Calculated properties

Rh2ZnGa [P4/mmm] by r²SCAN -> plasma frequency ωp 5.79 eV, rms Fermi velocity ⟨v_F²⟩^(1/2) 7.89 ×10⁵ m/s, ρ0λ product 12.1 ×10⁻¹⁶ Ω m², lowest plasma frequency ωp 5.72 eV, ωp,max 5.92 eV, ρλ along the most favorable axis 11.6 ×10⁻¹⁶ Ω m²
La3Al2O7 [I4/mmm] by r²SCAN -> plasma frequency ωp 1.88 eV, rms Fermi velocity ⟨v_F²⟩^(1/2) 2.87 ×10⁵ m/s, ρ0λ product 47.4 ×10⁻¹⁶ Ω m², lowest plasma frequency ωp 0.45 eV, ωp,max 2.28 eV, ρλ along the most favorable axis 33.3 ×10⁻¹⁶ Ω m²
La6SnSb2Te3 [C2/m] by r2SCAN+rVV10 -> plasma frequency ωp 3.28 eV, rms Fermi velocity ⟨v_F²⟩^(1/2) 6.33 ×10⁵ m/s, ρ0λ product 29.6 ×10⁻¹⁶ Ω m², lowest plasma frequency ωp 3.22 eV, ωp,max 3.32 eV, ρλ along the most favorable axis 28.9 ×10⁻¹⁶ Ω m²
Co2AlSi2 [P-3m1] by r²SCAN -> plasma frequency ωp 4.50 eV, rms Fermi velocity ⟨v_F²⟩^(1/2) 5.76 ×10⁵ m/s, ρ0λ product 14.2 ×10⁻¹⁶ Ω m², lowest plasma frequency ωp 3.73 eV, ωp,max 4.84 eV, ρλ along the most favorable axis 12.0 ×10⁻¹⁶ Ω m²
Y3IrAg [Fmmm] by r²SCAN -> plasma frequency ωp 2.50 eV, rms Fermi velocity ⟨v_F²⟩^(1/2) 3.05 ×10⁵ m/s, ρ0λ product 26.2 ×10⁻¹⁶ Ω m², lowest plasma frequency ωp 2.27 eV, ωp,max 2.66 eV, ρλ along the most favorable axis 23.8 ×10⁻¹⁶ Ω m²
SrCaZn2 [Fm-3m] by r²SCAN -> plasma frequency ωp 5.19 eV, rms Fermi velocity ⟨v_F²⟩^(1/2) 6.38 ×10⁵ m/s, ρ0λ product 12.6 ×10⁻¹⁶ Ω m²
La2ZnTe [Cmcm] by r2SCAN+rVV10 -> plasma frequency ωp 1.98 eV, rms Fermi velocity ⟨v_F²⟩^(1/2) 2.76 ×10⁵ m/s, ρ0λ product 38.0 ×10⁻¹⁶ Ω m², lowest plasma frequency ωp 0.56 eV, ωp,max 2.71 eV, ρλ along the most favorable axis 21.2 ×10⁻¹⁶ Ω m²
Ca2Cu3AgSb4 [P-4m2] by r²SCAN -> plasma frequency ωp 4.56 eV, rms Fermi velocity ⟨v_F²⟩^(1/2) 8.47 ×10⁵ m/s, ρ0λ product 21.3 ×10⁻¹⁶ Ω m², lowest plasma frequency ωp 1.99 eV, ωp,max 5.40 eV, ρλ along the most favorable axis 15.5 ×10⁻¹⁶ Ω m²